DFT (r2SCAN) predicts that a Zn atom (neighbours O at 1.85, 1.97, 2.05 and 2.29 Å; nearest metal Zn at 2.67 Å; 2.03 Å from the defect) at an O vacancy (charge +2; the missing O was bonded to 4 Zn; nearest metals Zn at 1.9 Å, Zn at 2.0 Å, Zn at 2.1 Å, Zn at 2.9 Å and Zn at 3.3 Å) in In-Zn-O in the amorphous phase (In:Zn at. ratio 1:5) (remark: not checked against measurements; a learned potential made the glass; without the cell's charged background, about 0.2 eV higher per unit of positive charge; with the core hole its sign may differ) has a Zn 1s binding energy shift without final-state effects, relative to the Zn average in the defect-free film of 0.65 eV and a Zn 1s binding energy shift without final-state effects, relative to the same atom in the absence of the defect of 0.75 eV.

DFT (r2SCAN) predicts that a Zn atom (bonded to 4 O; to 5 O without the defect; 3.48 Å from the defect) at an O vacancy holding two H (charge 0; as two H on metals; the missing O was bonded to 4 In; nearest metals In at 2.1 Å, In at 2.3 Å, In at 2.4 Å, In at 2.8 Å and Zn at 3.7 Å) in In-Zn-O in the amorphous phase (In:Zn at. ratio 2:1) (remark: not checked against measurements; a learned potential made the glass; with the core hole its sign may differ) has a Zn 1s binding energy shift without final-state effects, relative to the Zn average in the defect-free film of 0.14 eV and a Zn 1s binding energy shift without final-state effects, relative to the same atom in the absence of the defect of 0.13 eV.

DFT (r2SCAN) gives a Zn atom (bonded to 4 O; 3.61 Å from the defect) at an O vacancy (charge +2; the missing O was bonded to 2 Ga and 2 Zn; nearest metals Ga at 1.9 Å, Zn at 2.4 Å, Ga at 2.4 Å, Zn at 2.5 Å and Zn at 3.6 Å) in amorphous oxide with a metal composition of In:Ga:Zn = 2:1:3 (remark: not checked against measurements; a learned potential made the glass; includes a lasting rearrangement of the glass; without the cell's charged background, about 0.2 eV higher per unit of positive charge; with the core hole its sign may differ) a Zn 1s binding energy shift without final-state effects, relative to the Zn average in the defect-free film of 0.00 eV and a Zn 1s binding energy shift without final-state effects, relative to the same atom in the absence of the defect of -0.09 eV.

DFT (r2SCAN) predicts that a Zn atom (bonded to 4 O; to 5 O without the defect; 2.02 Å from the defect) at an O vacancy (charge +2; the missing O was bonded to 1 Ga and 2 Zn; nearest metals Zn at 2.0 Å, Zn at 2.7 Å, Ga at 2.7 Å, Zn at 2.8 Å and Zn at 3.0 Å) in Ga-Zn-O in the amorphous phase (Ga:Zn at. ratio 1:5) (remark: not checked against measurements; a learned potential made the glass; includes a lasting rearrangement of the glass; without the cell's charged background, about 0.2 eV higher per unit of positive charge; with the core hole its sign may differ) has a Zn 1s binding energy shift without final-state effects, relative to the Zn average in the defect-free film of 0.48 eV and a Zn 1s binding energy shift without final-state effects, relative to the same atom in the absence of the defect of 0.65 eV.

DFT (r2SCAN) predicts that a Zn atom (bonded to 4 O; 2.72 Å from the defect) at an O vacancy holding two H (charge +2; as one H on metal and a hydroxyl; the missing O was bonded to 1 In, 1 Ga and 1 Zn; nearest metals Ga at 1.7 Å, In at 2.3 Å, Zn at 2.4 Å, In at 3.3 Å and Zn at 3.4 Å) in amorphous oxide with a metal composition of In:Ga:Zn = 2:1:2 (remark: not checked against measurements; a learned potential made the glass; without the cell's charged background, about 0.2 eV higher per unit of positive charge; with the core hole its sign may differ) has a Zn 1s binding energy shift without final-state effects, relative to the Zn average in the defect-free film of 0.03 eV and a Zn 1s binding energy shift without final-state effects, relative to the same atom in the absence of the defect of -0.19 eV.

DFT (r2SCAN) predicts that a Zn atom (bonded to 4 O; 2.61 Å from the defect) at interstitial H (charge -1; as a hydroxyl; nearest metals Zn at 2.5 Å, Zn at 2.6 Å, Zn at 2.7 Å, Zn at 2.7 Å and In at 2.9 Å) in amorphous In-Zn oxide (In:Zn = 1:3) (remark: not checked against measurements; a learned potential made the glass; it may ionize in a larger cell; metals trap two of the electrons, and in HSE06 such forms are almost never as stable as charge +1; includes a lasting rearrangement of the glass; without the cell's charged background, about 0.2 eV higher per unit of positive charge; with the core hole its sign may differ) has a Zn 1s binding energy shift without final-state effects, relative to the Zn average in the defect-free film of -0.05 eV and a Zn 1s binding energy shift without final-state effects, relative to the same atom in the absence of the defect of -0.08 eV.

DFT (r2SCAN) predicts that a Zn atom (bonded to 4 O; 2.67 Å from the defect) at an O vacancy with one H 4.4 Å away (charge +1; as H on metal; the missing O was bonded to 2 Ga and 1 Zn; the metals nearest to the vacant site are Ga at 1.8 Å, Ga at 2.0 Å, Zn at 2.7 Å, Zn at 2.9 Å and Zn at 3.2 Å) in a-InGaZnO<sub>4</sub> (cooling rate 3 K/ps) (remark: not checked against measurements; a learned potential made the glass; without the cell's charged background, about 0.2 eV higher per unit of positive charge; with the core hole its sign may differ) has a Zn 1s binding energy shift without final-state effects, relative to the Zn average in the defect-free film of -0.12 eV and a Zn 1s binding energy shift without final-state effects, relative to the same atom in the absence of the defect of 0.26 eV.

DFT (r2SCAN) gives a Zn atom (bonded to 4 O; 3.73 Å from the defect) at interstitial H (charge -1; as a hydroxyl; nearest metals Ga at 2.3 Å, Ga at 2.4 Å, In at 2.8 Å, In at 2.8 Å and Zn at 2.9 Å) in amorphous oxide with a metal composition of In:Ga:Zn = 1:1:2 (remark: not checked against measurements; a learned potential made the glass; it may ionize in a larger cell; metals trap two of the electrons, and in HSE06 such forms are almost never as stable as charge +1; includes a lasting rearrangement of the glass; without the cell's charged background, about 0.2 eV higher per unit of positive charge; with the core hole its sign may differ) a Zn 1s binding energy shift without final-state effects, relative to the Zn average in the defect-free film of 0.31 eV and a Zn 1s binding energy shift without final-state effects, relative to the same atom in the absence of the defect of 0.34 eV.